Relaxed structures from a DFT study of Ni substituting for Cu at the coincidence interface of Al-terminated θ-CuAl2(001) with Ta-terminated WC-type TaN(0001)

They can include metastable forms and reference structures, such as a clean host or a free molecule. Learned potentials proposed many of the starting structures, and made any amorphous part.

A periodic cell (Al62Cu30N45NiTa60), relaxed in r2SCAN with the first 48 atoms held:
198
Lattice="6.0007 6.0007 0 -12.0015 6.0007 0 -0.9272 -0.064 23.9931" pbc="T T T"
Cu -1.676 2.666 0.045
Cu 0.016 4.354 0.049
Al -8.408 5.082 0.227
Al -3.831 6.52 0.214
Al -1 6.489 0.239
Al 1.745 6.916 0.224
Al -7.107 9.763 0.186
Al -3.812 3.678 0.258
Al -6.543 7.135 0.324
Al -4.467 9.224 0.326
Al 0.644 2.031 0.43
Al 2.367 4.183 0.426
Al 4.484 6.301 0.42
Al -0.233 8.9 1.346
N -9.531 5.256 20.32
N -7.523 7.259 20.347
N -5.535 9.249 20.348
N -1.137 2.862 20.418
N -3.934 3.651 20.368
N -6.737 4.447 20.389
N 0.883 4.844 20.41
N -1.928 5.659 20.368
N -12.331 6.046 20.366
N -4.745 6.469 20.356
N 2.879 6.842 20.411
N 0.071 7.654 20.395
N -10.321 8.055 20.365
N -2.721 8.462 20.39
N -8.333 10.058 20.376
Ta -4.314 2.047 21.843
Ta -5.137 4.861 21.806
Ta -7.973 5.676 21.791
Ta -0.339 6.023 21.839
Ta -10.721 6.429 21.774
Ta -3.154 6.846 21.805
Ta -8.712 8.436 21.81
Ta -3.969 9.682 21.793
Ta -6.727 10.421 21.815
Ta -1.525 1.22 21.89
Ta 0.488 3.234 21.888
Ta -2.366 4.076 21.852
Ta 2.478 5.23 21.939
Ta -5.948 7.657 21.87
Ta -1.124 8.832 21.93
Cu -6.841 4.748 23.86
Cu -3.059 8.53 23.858
Cu -11.805 5.641 23.961
Cu -9.945 7.494 23.956
Cu -8.21 8.455 1.945
Cu -5.769 10.883 1.933
Cu -2.848 2.024 1.962
Cu 0.621 5.516 2.014
Cu -5.335 5.334 2.061
Cu -2.58 8.086 2.1
Al -1.335 3.997 2.444
Al -9.67 6.362 2.527
Al -0.56 1.209 2.987
Al 1.482 3.242 3.049
Al -4.568 3.214 3.349
Al -7.703 4.411 3.268
Al -3.26 6.051 3.32
Al -6.425 7.287 3.269
Al -4.477 9.228 3.289
Al -7.694 10.396 3.269
Al 2.483 6.214 3.403
Al -0.493 7.282 3.429
Cu -2.45 2.324 4.315
Cu -8.552 8.143 4.271
Cu -5.469 11.322 4.254
Cu 0.428 5.203 4.418
Cu -5.527 5.278 4.435
Cu -2.511 8.245 4.508
Al -6.535 9.275 5.369
Al -3.409 4.343 5.46
Al 4.452 6.288 5.533
Al -10.559 7.297 5.466
Al -6.476 3.225 5.597
Al -0.42 3.214 5.628
Al 2.524 4.27 5.553
Al -7.608 6.096 5.632
Al -4.581 7.376 5.577
Al -1.547 6.211 5.75
Al 1.415 7.294 5.657
Al -3.533 10.216 5.751
Cu -2.515 2.372 6.707
Cu -8.483 8.197 6.671
Cu -5.557 11.342 6.663
Cu -5.351 5.272 6.794
Cu 0.534 5.231 6.893
Cu -2.435 8.264 6.995
Cu -5.351 8.959 7.455
Al 1.497 3.127 7.88
Al -7.634 10.27 7.851
Al -5.025 2.754 8.043
Al -7.337 4.315 8.018
Al -9.499 6.207 7.961
Al 2.524 6.232 7.992
Al -0.58 1.204 8.096
Al -3.028 4.655 8.087
Al -6.694 6.986 8.228
Al -0.94 6.626 8.4
Al -3.99 7.131 8.481
Cu -0.717 3.881 8.588
Cu -3.512 9.684 8.882
Cu -2.681 2.33 9.008
Cu -5.535 11.043 8.997
Ni -5.245 5.021 9.146
Cu -8.611 8.289 9.101
Al 1.655 2.05 10.808
Al -1.188 2.868 10.849
Al -3.962 3.634 10.783
Al 3.674 4.061 10.784
Al -6.844 4.427 10.81
Al 0.778 4.823 10.768
Al -9.591 5.271 10.83
Al -1.938 5.644 10.811
Al 2.776 6.862 10.825
Al -0.002 7.643 10.82
Al -5.484 9.254 10.781
Al -0.376 0.133 10.907
Al -4.771 6.488 10.921
Al -7.496 7.191 10.882
Al -2.739 8.403 10.862
Ta -1.547 1.249 13.125
Ta -4.355 2.047 13.105
Ta 0.469 3.241 13.1
Ta -2.341 4.056 13.103
Ta -5.138 4.839 13.142
Ta 2.463 5.243 13.092
Ta -7.932 5.643 13.1
Ta -0.333 6.038 13.126
Ta -10.722 6.446 13.117
Ta -3.127 6.841 13.135
Ta -5.936 7.661 13.11
Ta -8.731 8.452 13.138
Ta -1.135 8.838 13.115
Ta -3.93 9.646 13.142
Ta -6.73 10.445 13.112
N -1.144 2.858 14.583
N -3.945 3.652 14.585
N -6.745 4.452 14.587
N 0.865 4.85 14.577
N -9.539 5.258 14.584
N -1.936 5.655 14.592
N -12.343 6.059 14.581
N -4.743 6.456 14.589
N 2.852 6.853 14.582
N -7.537 7.256 14.582
N 0.055 7.652 14.59
N -10.342 8.063 14.585
N -2.736 8.453 14.592
N -5.543 9.262 14.588
N -8.346 10.064 14.581
Ta -1.537 1.252 16.029
Ta -4.336 2.048 16.029
Ta 0.464 3.253 16.027
Ta -2.334 4.049 16.028
Ta -5.134 4.848 16.026
Ta 2.464 5.253 16.028
Ta -7.934 5.652 16.019
Ta -0.333 6.048 16.032
Ta -10.738 6.455 16.019
Ta -3.133 6.849 16.03
Ta -5.934 7.652 16.022
Ta -8.736 8.455 16.022
Ta -1.133 8.848 16.032
Ta -3.934 9.652 16.022
Ta -6.738 10.457 16.02
N -1.136 2.854 17.49
N -3.935 3.649 17.484
N -6.736 4.449 17.479
N 0.866 4.852 17.492
N -9.536 5.255 17.466
N -1.933 5.651 17.485
N -12.342 6.058 17.475
N -4.736 6.454 17.477
N 2.865 6.853 17.492
N -7.535 7.255 17.47
N 0.066 7.652 17.49
N -10.34 8.061 17.475
N -2.73 8.453 17.481
N -5.537 9.255 17.471
N -8.34 10.06 17.479
Ta -4.331 2.047 18.946
Ta -2.33 4.049 18.941
Ta -5.132 4.848 18.93
Ta -7.929 5.649 18.915
Ta -0.327 6.051 18.946
Ta -10.734 6.454 18.912
Ta -3.128 6.852 18.93
Ta -5.931 7.652 18.923
Ta -8.732 8.455 18.923
Ta -3.928 9.65 18.916
Ta -6.733 10.453 18.924
Ta -1.532 1.253 18.953
Ta 0.468 3.252 18.953
Ta 2.47 5.252 18.956
Ta -1.129 8.85 18.952

A periodic cell (Al62Cu30N45NiTa60), relaxed in r2SCAN with the first 48 atoms held:
198
Lattice="6.0007 6.0007 0 -12.0015 6.0007 0 -0.9272 -0.064 23.9931" pbc="T T T"
Cu -1.676 2.666 0.045
Cu 0.016 4.354 0.049
Al -8.408 5.082 0.227
Al -3.831 6.52 0.214
Al -1 6.489 0.239
Al 1.745 6.916 0.224
Al -7.107 9.763 0.186
Al -3.812 3.678 0.258
Al -6.543 7.135 0.324
Al -4.467 9.224 0.326
Al 0.644 2.031 0.43
Al 2.367 4.183 0.426
Al 4.484 6.301 0.42
Al -0.233 8.9 1.346
N -9.531 5.256 20.32
N -7.523 7.259 20.347
N -5.535 9.249 20.348
N -1.137 2.862 20.418
N -3.934 3.651 20.368
N -6.737 4.447 20.389
N 0.883 4.844 20.41
N -1.928 5.659 20.368
N -12.331 6.046 20.366
N -4.745 6.469 20.356
N 2.879 6.842 20.411
N 0.071 7.654 20.395
N -10.321 8.055 20.365
N -2.721 8.462 20.39
N -8.333 10.058 20.376
Ta -4.314 2.047 21.843
Ta -5.137 4.861 21.806
Ta -7.973 5.676 21.791
Ta -0.339 6.023 21.839
Ta -10.721 6.429 21.774
Ta -3.154 6.846 21.805
Ta -8.712 8.436 21.81
Ta -3.969 9.682 21.793
Ta -6.727 10.421 21.815
Ta -1.525 1.22 21.89
Ta 0.488 3.234 21.888
Ta -2.366 4.076 21.852
Ta 2.478 5.23 21.939
Ta -5.948 7.657 21.87
Ta -1.124 8.832 21.93
Cu -6.841 4.748 23.86
Cu -3.059 8.53 23.858
Cu -11.805 5.641 23.961
Cu -9.945 7.494 23.956
Cu -5.781 10.896 1.935
Cu -2.853 2.033 1.962
Cu 0.615 5.523 2.014
Cu -8.226 8.469 1.952
Cu -5.346 5.349 2.058
Cu -2.589 8.107 2.101
Al -1.341 4.008 2.435
Al -9.683 6.373 2.524
Al -0.565 1.222 2.989
Al 1.465 3.26 3.053
Al -4.575 3.228 3.348
Al -7.708 4.435 3.268
Al -3.276 6.074 3.317
Al -6.434 7.307 3.27
Al -4.487 9.249 3.289
Al -7.695 10.405 3.284
Al 2.479 6.224 3.401
Al -0.503 7.291 3.425
Cu -2.446 2.352 4.309
Cu -8.567 8.165 4.279
Cu -5.483 11.332 4.261
Cu 0.416 5.219 4.425
Cu -5.538 5.296 4.433
Cu -2.516 8.271 4.504
Al -6.558 9.287 5.402
Al -3.424 4.368 5.454
Al 4.448 6.31 5.534
Al -10.589 7.314 5.464
Al -6.478 3.248 5.595
Al 2.505 4.301 5.568
Al -7.616 6.138 5.633
Al 1.417 7.312 5.634
Al -4.59 7.4 5.561
Al -0.414 3.248 5.68
Al -3.536 10.27 5.741
Al -1.557 6.24 5.75
Cu -2.523 2.392 6.701
Cu -8.557 8.224 6.668
Cu -5.57 11.373 6.676
Cu -5.366 5.325 6.805
Cu 0.527 5.287 6.913
Cu -2.462 8.308 6.982
Cu -5.251 9.005 7.426
Al 2.596 6.229 7.946
Al -7.595 10.187 7.919
Al -5.027 2.714 7.996
Al 1.568 3.267 8.006
Al -7.374 4.373 7.967
Al -3.004 4.668 8.045
Al -9.526 6.306 8.038
Al -0.552 1.256 8.089
Al -6.734 7.13 8.173
Al -0.991 6.669 8.404
Al -3.975 7.165 8.492
Cu -0.714 3.901 8.593
Cu -3.483 9.718 8.921
Cu -2.695 2.349 9.004
Cu -5.517 11.067 9.002
Cu -5.254 5.015 9.149
Ni -8.614 8.298 9.127
Al -1.172 2.852 10.844
Al -3.933 3.608 10.81
Al -6.896 4.415 10.821
Al 0.784 4.81 10.767
Al -9.597 5.289 10.842
Al -1.924 5.632 10.812
Al 2.791 6.85 10.817
Al -0.001 7.642 10.817
Al -10.332 8.034 10.774
Al -5.496 9.266 10.779
Al -8.334 10.04 10.757
Al -0.381 0.127 10.915
Al -4.764 6.514 10.938
Al -7.502 7.197 10.854
Al -2.735 8.38 10.866
Ta -1.545 1.247 13.127
Ta -4.351 2.04 13.107
Ta 0.476 3.235 13.095
Ta -2.333 4.049 13.107
Ta -5.136 4.837 13.136
Ta 2.467 5.237 13.085
Ta -7.931 5.641 13.099
Ta -0.329 6.035 13.125
Ta -10.722 6.441 13.119
Ta -3.126 6.835 13.138
Ta -5.936 7.66 13.109
Ta -8.73 8.448 13.139
Ta -1.132 8.836 13.118
Ta -3.927 9.64 13.141
Ta -6.729 10.442 13.112
N -1.141 2.854 14.583
N -3.943 3.65 14.583
N -6.742 4.45 14.587
N 0.868 4.846 14.574
N -9.538 5.255 14.584
N -1.932 5.652 14.593
N -12.343 6.056 14.581
N -4.742 6.453 14.589
N 2.854 6.849 14.582
N -7.537 7.255 14.581
N 0.057 7.649 14.591
N -10.339 8.06 14.584
N -2.733 8.45 14.593
N -5.542 9.26 14.587
N -8.345 10.059 14.58
Ta -1.536 1.25 16.03
Ta -4.334 2.046 16.029
Ta 0.465 3.25 16.026
Ta -2.333 4.046 16.028
Ta -5.133 4.846 16.026
Ta 2.466 5.25 16.027
Ta -7.933 5.649 16.018
Ta -0.331 6.046 16.032
Ta -10.737 6.453 16.019
Ta -3.131 6.847 16.03
Ta -5.933 7.65 16.021
Ta -8.734 8.452 16.021
Ta -1.131 8.846 16.032
Ta -3.933 9.65 16.022
Ta -6.737 10.454 16.02
N -1.135 2.852 17.49
N -3.934 3.648 17.484
N -6.734 4.448 17.479
N 0.868 4.851 17.491
N -9.535 5.253 17.465
N -1.931 5.65 17.485
N -12.341 6.056 17.475
N -4.735 6.452 17.477
N 2.865 6.851 17.492
N -7.534 7.254 17.469
N 0.067 7.65 17.49
N -10.339 8.059 17.475
N -2.729 8.451 17.481
N -5.536 9.254 17.47
N -8.339 10.058 17.478
Ta -4.33 2.046 18.946
Ta -2.329 4.049 18.942
Ta -5.131 4.848 18.93
Ta -7.928 5.648 18.915
Ta -0.326 6.05 18.946
Ta -10.734 6.454 18.912
Ta -3.128 6.851 18.93
Ta -5.93 7.651 18.923
Ta -8.731 8.454 18.923
Ta -3.927 9.649 18.916
Ta -6.733 10.452 18.924
Ta -1.532 1.252 18.953
Ta 0.468 3.251 18.952
Ta 2.47 5.251 18.956
Ta -1.128 8.849 18.953

A periodic cell (Al62Cu30N45NiTa60), relaxed in r2SCAN with the first 48 atoms held:
198
Lattice="6.0007 6.0007 0 -12.0015 6.0007 0 -0.9272 -0.064 23.9931" pbc="T T T"
Cu -1.676 2.666 0.045
Cu 0.016 4.354 0.049
Al -8.408 5.082 0.227
Al -3.831 6.52 0.214
Al -1 6.489 0.239
Al 1.745 6.916 0.224
Al -7.107 9.763 0.186
Al -3.812 3.678 0.258
Al -6.543 7.135 0.324
Al -4.467 9.224 0.326
Al 0.644 2.031 0.43
Al 2.367 4.183 0.426
Al 4.484 6.301 0.42
Al -0.233 8.9 1.346
N -9.531 5.256 20.32
N -7.523 7.259 20.347
N -5.535 9.249 20.348
N -1.137 2.862 20.418
N -3.934 3.651 20.368
N -6.737 4.447 20.389
N 0.883 4.844 20.41
N -1.928 5.659 20.368
N -12.331 6.046 20.366
N -4.745 6.469 20.356
N 2.879 6.842 20.411
N 0.071 7.654 20.395
N -10.321 8.055 20.365
N -2.721 8.462 20.39
N -8.333 10.058 20.376
Ta -4.314 2.047 21.843
Ta -5.137 4.861 21.806
Ta -7.973 5.676 21.791
Ta -0.339 6.023 21.839
Ta -10.721 6.429 21.774
Ta -3.154 6.846 21.805
Ta -8.712 8.436 21.81
Ta -3.969 9.682 21.793
Ta -6.727 10.421 21.815
Ta -1.525 1.22 21.89
Ta 0.488 3.234 21.888
Ta -2.366 4.076 21.852
Ta 2.478 5.23 21.939
Ta -5.948 7.657 21.87
Ta -1.124 8.832 21.93
Cu -6.841 4.748 23.86
Cu -3.059 8.53 23.858
Cu -11.805 5.641 23.961
Cu -9.945 7.494 23.956
Cu -8.219 8.466 1.945
Cu -5.779 10.897 1.934
Cu -2.853 2.037 1.962
Cu 0.617 5.521 2.014
Cu -5.343 5.348 2.06
Cu -2.583 8.098 2.101
Al -1.335 4.007 2.445
Al -9.674 6.37 2.526
Al -0.566 1.219 2.981
Al 1.472 3.255 3.061
Al -4.575 3.23 3.35
Al -7.697 4.427 3.264
Al -3.269 6.069 3.322
Al -6.425 7.308 3.27
Al -4.479 9.251 3.285
Al -7.691 10.399 3.282
Al 2.486 6.22 3.392
Al -0.495 7.295 3.428
Cu -2.454 2.344 4.309
Cu -8.556 8.159 4.268
Cu -5.481 11.334 4.262
Cu 0.431 5.229 4.425
Cu -5.534 5.295 4.437
Cu -2.51 8.271 4.504
Al -10.577 7.322 5.446
Al -6.545 9.285 5.397
Al -3.414 4.368 5.457
Al 4.451 6.315 5.528
Al -6.462 3.235 5.605
Al -0.425 3.248 5.622
Al 2.52 4.301 5.567
Al -7.614 6.121 5.631
Al 1.427 7.301 5.636
Al -4.583 7.396 5.571
Al -1.546 6.234 5.748
Al -3.551 10.253 5.734
Cu -2.509 2.398 6.695
Cu -8.526 8.218 6.663
Cu -5.579 11.39 6.677
Cu -5.349 5.297 6.806
Cu 0.537 5.265 6.918
Cu -2.458 8.298 6.976
Cu -5.273 8.998 7.441
Al 1.472 3.122 7.872
Al -7.618 10.25 7.87
Al -7.351 4.331 7.981
Al -9.503 6.216 7.955
Al 2.571 6.268 7.985
Al -4.995 2.671 8.052
Al -3.003 4.61 8.083
Al -0.678 1.215 8.193
Al -6.707 7.078 8.16
Al -0.991 6.645 8.407
Al -3.957 7.142 8.485
Cu -0.71 3.895 8.606
Cu -3.481 9.701 8.922
Ni -2.733 2.345 9.005
Cu -5.52 11.052 9.001
Cu -8.633 8.289 9.103
Cu -5.26 5.017 9.155
Al 1.634 2.047 10.801
Al -1.216 2.837 10.821
Al -3.915 3.579 10.789
Al 3.669 4.063 10.776
Al -6.897 4.402 10.822
Al 0.764 4.816 10.772
Al -9.598 5.294 10.837
Al -1.93 5.63 10.821
Al 2.793 6.872 10.802
Al -0.005 7.636 10.826
Al -5.485 9.266 10.785
Al -0.375 0.12 10.92
Al -4.75 6.513 10.936
Al -7.481 7.184 10.864
Al -2.736 8.379 10.872
Ta -1.546 1.244 13.129
Ta -4.354 2.04 13.11
Ta 0.469 3.236 13.096
Ta -2.336 4.049 13.11
Ta -5.135 4.833 13.128
Ta 2.462 5.239 13.085
Ta -7.93 5.641 13.099
Ta -0.333 6.035 13.131
Ta -10.722 6.442 13.122
Ta -3.125 6.834 13.14
Ta -5.935 7.658 13.109
Ta -8.732 8.45 13.131
Ta -1.134 8.834 13.12
Ta -3.927 9.642 13.143
Ta -6.731 10.442 13.114
N -1.143 2.854 14.584
N -3.945 3.649 14.584
N -6.742 4.45 14.585
N 0.866 4.846 14.576
N -9.538 5.255 14.585
N -1.934 5.652 14.596
N -12.342 6.054 14.583
N -4.743 6.451 14.588
N 2.852 6.848 14.582
N -7.537 7.254 14.58
N 0.055 7.648 14.594
N -10.341 8.061 14.584
N -2.735 8.45 14.594
N -5.541 9.26 14.588
N -8.347 10.06 14.579
Ta -1.537 1.249 16.03
Ta -4.335 2.046 16.03
Ta 0.464 3.25 16.027
Ta -2.334 4.046 16.029
Ta -5.134 4.846 16.025
Ta 2.465 5.25 16.027
Ta -7.933 5.65 16.018
Ta -0.332 6.046 16.034
Ta -10.737 6.453 16.02
Ta -3.132 6.846 16.031
Ta -5.934 7.65 16.021
Ta -8.735 8.452 16.02
Ta -1.132 8.846 16.033
Ta -3.933 9.65 16.023
Ta -6.737 10.454 16.021
N -1.136 2.852 17.491
N -3.935 3.648 17.484
N -6.735 4.448 17.479
N 0.867 4.85 17.492
N -9.535 5.253 17.465
N -1.932 5.649 17.486
N -12.342 6.056 17.475
N -4.736 6.452 17.477
N 2.865 6.85 17.492
N -7.535 7.254 17.469
N 0.067 7.65 17.491
N -10.339 8.059 17.475
N -2.73 8.451 17.482
N -5.537 9.254 17.471
N -8.34 10.058 17.478
Ta -4.331 2.046 18.946
Ta -2.33 4.048 18.942
Ta -5.131 4.848 18.93
Ta -7.928 5.648 18.914
Ta -0.327 6.049 18.947
Ta -10.734 6.454 18.912
Ta -3.128 6.851 18.931
Ta -5.931 7.651 18.923
Ta -8.731 8.454 18.923
Ta -3.928 9.649 18.916
Ta -6.733 10.452 18.924
Ta -1.532 1.252 18.954
Ta 0.468 3.251 18.953
Ta 2.47 5.251 18.956
Ta -1.128 8.849 18.953

A periodic cell (Al62Cu30N45NiTa60), relaxed in r2SCAN with the first 48 atoms held:
198
Lattice="6.0007 6.0007 0 -12.0015 6.0007 0 -0.9272 -0.064 23.9931" pbc="T T T"
Cu -1.676 2.666 0.045
Cu 0.016 4.354 0.049
Al -8.408 5.082 0.227
Al -3.831 6.52 0.214
Al -1 6.489 0.239
Al 1.745 6.916 0.224
Al -7.107 9.763 0.186
Al -3.812 3.678 0.258
Al -6.543 7.135 0.324
Al -4.467 9.224 0.326
Al 0.644 2.031 0.43
Al 2.367 4.183 0.426
Al 4.484 6.301 0.42
Al -0.233 8.9 1.346
N -9.531 5.256 20.32
N -7.523 7.259 20.347
N -5.535 9.249 20.348
N -1.137 2.862 20.418
N -3.934 3.651 20.368
N -6.737 4.447 20.389
N 0.883 4.844 20.41
N -1.928 5.659 20.368
N -12.331 6.046 20.366
N -4.745 6.469 20.356
N 2.879 6.842 20.411
N 0.071 7.654 20.395
N -10.321 8.055 20.365
N -2.721 8.462 20.39
N -8.333 10.058 20.376
Ta -4.314 2.047 21.843
Ta -5.137 4.861 21.806
Ta -7.973 5.676 21.791
Ta -0.339 6.023 21.839
Ta -10.721 6.429 21.774
Ta -3.154 6.846 21.805
Ta -8.712 8.436 21.81
Ta -3.969 9.682 21.793
Ta -6.727 10.421 21.815
Ta -1.525 1.22 21.89
Ta 0.488 3.234 21.888
Ta -2.366 4.076 21.852
Ta 2.478 5.23 21.939
Ta -5.948 7.657 21.87
Ta -1.124 8.832 21.93
Cu -6.841 4.748 23.86
Cu -3.059 8.53 23.858
Cu -11.805 5.641 23.961
Cu -9.945 7.494 23.956
Cu -8.217 8.452 1.942
Cu -5.78 10.892 1.939
Cu -2.854 2.023 1.963
Cu 0.602 5.524 2.01
Cu -5.347 5.339 2.058
Cu -2.605 8.096 2.107
Al -1.351 3.998 2.457
Al -9.686 6.355 2.529
Al -0.575 1.209 2.999
Al 1.46 3.238 3.03
Al -4.59 3.207 3.346
Al -7.725 4.395 3.259
Al -3.291 6.051 3.33
Al -6.452 7.281 3.277
Al -4.509 9.225 3.302
Al -7.709 10.385 3.272
Al 2.466 6.201 3.393
Al -0.528 7.279 3.43
Cu -2.489 2.313 4.321
Cu -8.597 8.126 4.261
Cu -5.503 11.307 4.272
Cu 0.39 5.186 4.407
Cu -5.564 5.269 4.428
Cu -2.552 8.235 4.52
Al -6.584 9.25 5.378
Al 2.475 4.24 5.535
Al -3.466 4.323 5.47
Al 4.401 6.268 5.532
Al -10.61 7.282 5.475
Al -6.516 3.215 5.593
Al -0.467 3.202 5.625
Al -7.658 6.076 5.621
Al 1.38 7.267 5.635
Al -4.625 7.356 5.603
Al -1.591 6.194 5.759
Al -3.579 10.202 5.799
Cu -2.56 2.342 6.711
Cu -8.548 8.164 6.662
Cu -5.621 11.338 6.681
Cu -5.435 5.237 6.795
Cu 0.498 5.215 6.878
Cu -2.465 8.249 6.999
Cu -5.388 8.984 7.456
Al -7.737 10.278 7.808
Al -4.998 2.787 7.943
Al 1.456 3.102 7.877
Al -2.99 4.74 8.03
Al -9.561 6.157 8.002
Al 2.429 6.26 8.042
Al -0.641 1.206 8.116
Al -7.432 4.275 8.057
Al -6.745 7.015 8.145
Al -0.902 6.666 8.394
Al -4.017 7.238 8.533
Cu -0.722 3.908 8.615
Ni -3.573 9.724 8.914
Cu -2.72 2.397 9.013
Cu -5.668 11.003 9.011
Cu -5.256 5.036 9.138
Cu -8.634 8.275 9.09
Al 1.665 2.055 10.81
Al -3.942 3.63 10.824
Al -6.853 4.429 10.847
Al 0.796 4.831 10.76
Al -9.579 5.265 10.809
Al -1.908 5.652 10.798
Al 2.788 6.871 10.823
Al 0.009 7.649 10.823
Al -2.723 8.441 10.821
Al -5.431 9.227 10.761
Al -8.29 10.066 10.756
Al -0.368 0.168 10.918
Al -1.181 2.875 10.851
Al -7.478 7.193 10.867
Al -4.739 6.489 10.953
Ta -1.54 1.255 13.128
Ta -4.345 2.047 13.111
Ta 0.481 3.241 13.098
Ta -2.329 4.06 13.109
Ta -5.127 4.843 13.147
Ta 2.477 5.244 13.085
Ta -7.923 5.648 13.1
Ta -0.321 6.04 13.124
Ta -10.711 6.446 13.113
Ta -3.114 6.848 13.131
Ta -5.925 7.665 13.108
Ta -8.718 8.456 13.133
Ta -1.127 8.843 13.116
Ta -3.918 9.648 13.143
Ta -6.715 10.448 13.106
N -1.135 2.861 14.584
N -3.936 3.653 14.588
N -6.737 4.455 14.589
N 0.875 4.851 14.575
N -9.531 5.262 14.584
N -1.927 5.659 14.593
N -12.335 6.06 14.577
N -4.733 6.461 14.59
N 2.86 6.854 14.583
N -7.53 7.26 14.581
N 0.063 7.654 14.591
N -10.332 8.065 14.582
N -2.727 8.455 14.592
N -5.534 9.265 14.586
N -8.336 10.065 14.577
Ta -1.531 1.254 16.03
Ta -4.33 2.05 16.031
Ta 0.471 3.254 16.026
Ta -2.328 4.051 16.029
Ta -5.128 4.851 16.028
Ta 2.471 5.254 16.026
Ta -7.928 5.654 16.019
Ta -0.326 6.05 16.032
Ta -10.732 6.458 16.018
Ta -3.126 6.851 16.03
Ta -5.928 7.654 16.021
Ta -8.729 8.457 16.02
Ta -1.126 8.851 16.032
Ta -3.928 9.654 16.021
Ta -6.731 10.458 16.018
N -1.132 2.855 17.491
N -3.93 3.651 17.485
N -6.731 4.451 17.48
N 0.871 4.853 17.491
N -9.532 5.256 17.465
N -1.928 5.653 17.486
N -12.338 6.059 17.474
N -4.732 6.456 17.478
N 2.869 6.853 17.492
N -7.531 7.257 17.469
N 0.07 7.653 17.491
N -10.335 8.062 17.474
N -2.726 8.454 17.481
N -5.533 9.257 17.47
N -8.336 10.061 17.477
Ta -4.329 2.047 18.947
Ta -2.327 4.05 18.942
Ta -5.129 4.849 18.93
Ta -7.927 5.65 18.915
Ta -0.325 6.051 18.946
Ta -10.732 6.455 18.912
Ta -3.126 6.853 18.93
Ta -5.928 7.653 18.923
Ta -8.729 8.455 18.922
Ta -3.926 9.651 18.916
Ta -6.731 10.454 18.923
Ta -1.53 1.253 18.953
Ta 0.47 3.252 18.952
Ta 2.472 5.252 18.955
Ta -1.126 8.85 18.953
